1. H interstitial in low-density amorphous InGaZnO$_{4}$ (5.24 g/cm³), avg. of 6 sites, 2 In + 1 Zn around the O of the OH group: HSE (remark: a learned potential made the glass; not checked against measurements) E$_{m}$,min for one proton hop to another O, q = +1 0.82 eV
2. H at an interstitial site in amorphous Ga-Zn oxide (Ga:Zn = 1:2 at. ratio), site average: HSE06 (relaxed in HSE06) (remark: a learned potential made the glass; not checked against measurements; in r2SCAN it would probably ionise first at some sites) E$_{a}$,min of a single metal-to-metal H hop, q = -1 0.82 eV
3. hydrogen interstitial (H_i) in a-In-Ga-Zn-O with In:Ga:Zn = 2:1:1, site average: HSE (remark: a learned potential made the glass; not checked against measurements) E$_{m}$,min for one proton hop to another O, q = +1 0.73 eV
4. hydrogen-occupied oxygen vacancy (one H) in a-In-Ga-Zn-O, metal atomic ratio In:Ga:Zn = 1:3:6, site average: HISS (remark: a learned potential made the glass; not checked against measurements) minimum one-step migration barrier of H from a metal cation to a lattice oxygen, giving OH, in the +1 charge state 1.51 eV, E$_{a}$,min of a single metal-to-metal H hop, q = +1 1.53 eV
5. hydrogen interstitial (H_i) in a-In-Ga-Zn-O with In:Ga:Zn = 1:3:2, avg. of 5 sites, 1 Ga + 1 Zn around the O of the OH group: HSE (remark: a learned potential made the glass; not checked against measurements) E$_{m}$,min for one proton hop to another O, q = +1 0.60 eV
6. hydrogen interstitial (H_i) in a-In-Ga-Zn-O with In:Ga:Zn = 3:2:1, site average: HSE (remark: a learned potential made the glass; not checked against measurements; in r2SCAN it would probably ionise first at some sites) E$_{a}$,min of a single metal-to-metal H hop, q = -1 0.78 eV
7. two H sitting in one O vacancy of amorphous In-Ga-Zn oxide having In:Ga:Zn = 2:1:3, site average: HSE06 (relaxed in HSE06) (remark: a learned potential made the glass; not checked against measurements) E$_{a}$,min of a single metal-to-metal H hop, q = 0 0.65 eV
8. two H sitting in one O vacancy of amorphous In-Ga-Zn oxide having In:Ga:Zn = 1:1:2, site average: HISS (remark: a learned potential made the glass; not checked against measurements; in r2SCAN it would probably ionise first at some sites) E$_{a}$,min of a single metal-to-metal H hop, q = 0 1.03 eV, lowest single-step barrier for H$_{2}$ formation from two metal-bound H atoms in charge state 0 1.47 eV, lowest energy barrier for converting two metal-bonded hydrogen atoms into one metal-bonded hydrogen and a hydroxyl group in a single hop (charge state 0) 1.32 eV